Computed values

compound & space group & case & method & result \\
\hline
Ba$_{3}$MoO$_{6}$ & C2/m & - & DD-RSH-CAM & calculated band gap 4.37 eV \\
LiTiTe$_{2}$ & P$\bar{3}$m1 & lattice parameters set to LiScTe$_{2}$ values & DFT-HSE06 & lowest optical phonon at the zone centre (negative if imaginary) 81.47 cm⁻¹ \\
TaAu$_{3}$Zn$_{2}$ & P4/mmm & - & DFT-r2SCAN & energy of formation -0.17 eV/atom \\
Ga$_{2}$AlTe$_{3}$ & C2/m & [010] axis strained uniaxially by -1.2% & rVV10 & lowest optical phonon at the zone centre (negative if imaginary) 39.65 cm⁻¹ \\